With DFT-PBE, we obtain for GaF3 (R-3c) a cell length a of 5.114 Å and a cell length c of 13.256 Å. When it is measured, a = 5, c = 12.97 Å (VF3 type).